Calculated properties

- ordered Hf₀.₅Zr₀.₅O₂ (space group Pc), pair made of aluminum incorporated on the zirconium sublattice and nitrogen incorporated on the oxygen sublattice, polar orthorhombic phase, Hf and Zr in alternate (001) planes, charge +1, spin 1/2, on the O site with 1 Hf and 2 Zr at a mean 2.11 Å, about C1 symmetry, nucleus: Zr with 7 O at 2.09 to 2.31 Å, 3.13 Å from the atom with the most spin: PBEsol on HSE06 geometries (remark: the isotropic part is numerically unsure by about 3 MHz; the isotropic part lacks core polarization) isotropic ⁹¹Zr hyperfine coupling a -18.3 MHz
- monoclinic ZrO₂ (space group P2₁/c), tellurium incorporated on the oxygen sublattice, charge +1, spin 1/2, on the O site with 3 Zr at a mean 2.09 Å, about C1 symmetry, nucleus: Zr with 6 O at 2.04 to 2.31 Å and 1 Te at 2.71 Å, 2.71 Å from the atom with the most spin: DD-PBE0 on HSE06 geometries (remark: this charge is never the stable one; the isotropic part is numerically unsure by about 3 MHz; the isotropic part lacks core polarization) isotropic ⁹¹Zr hyperfine coupling a -60.0 MHz